DFT results

Compound	Space group	Functional	Result
CaSc2Se3	Immm	r2SCAN	interband contribution to ε2 at 3 eV 1.4; interband contribution to ε2 at 5 eV 7.4
RhB	Pnma	r2SCAN	interband contribution to ε2 at 0.5 eV 9.0; interband contribution to ε2 at 0.75 eV 21; interband contribution to ε2 at 1 eV 18; interband contribution to ε2 at 1.25 eV 30; interband contribution to ε2 at 1.5 eV 38; interband contribution to ε2 at 2 eV 33
Pd4Au4In	I4/mmm	r2SCAN	interband contribution to ε2 at 3 eV 10; interband contribution to ε2 at 5 eV 5.4
TaRuOsAl	F-43m	r2SCAN	interband contribution to ε2 at 3 eV 26; interband contribution to ε2 at 5 eV 15
CaScMgPt2	I-4m2	r2SCAN	interband contribution to ε2 at 0.5 eV 49; interband contribution to ε2 at 0.75 eV 31; interband contribution to ε2 at 1 eV 21; interband contribution to ε2 at 1.25 eV 18; interband contribution to ε2 at 1.5 eV 15; interband contribution to ε2 at 2 eV 11
Sc2IrCuGa4	Amm2	r2SCAN	interband contribution to ε2 at 0.5 eV 39; interband contribution to ε2 at 0.75 eV 30; interband contribution to ε2 at 1 eV 24; interband contribution to ε2 at 1.25 eV 27; interband contribution to ε2 at 1.5 eV 27; interband contribution to ε2 at 2 eV 22
Sc6CrGa2	P-62m	r2SCAN	interband contribution to ε2 at 3 eV 13; interband contribution to ε2 at 5 eV 6.1
Hf2NiP	P2_1/m	r2SCAN	interband contribution to ε2 at 0.5 eV 57; interband contribution to ε2 at 0.75 eV 50; interband contribution to ε2 at 1 eV 34; interband contribution to ε2 at 1.25 eV 22; interband contribution to ε2 at 1.5 eV 16; interband contribution to ε2 at 2 eV 14
Sc3HfCu2	P4mm	r2SCAN	interband contribution to ε2 at 0.5 eV 68; interband contribution to ε2 at 0.75 eV 46; interband contribution to ε2 at 1 eV 37; interband contribution to ε2 at 1.25 eV 23; interband contribution to ε2 at 1.5 eV 17; interband contribution to ε2 at 2 eV 16
Mg3HfZr	P6_3mc	r2SCAN	interband contribution to ε2 at 3 eV 11; interband contribution to ε2 at 5 eV 5.0
Ag2In2Ga	C2/m	r2SCAN	interband contribution to ε2 at 0.5 eV 79; interband contribution to ε2 at 0.75 eV 71; interband contribution to ε2 at 1 eV 56; interband contribution to ε2 at 1.25 eV 48; interband contribution to ε2 at 1.5 eV 34; interband contribution to ε2 at 2 eV 20
VRuIrPt	Pmmm	r2SCAN	interband contribution to ε2 at 3 eV 27; interband contribution to ε2 at 5 eV 7.3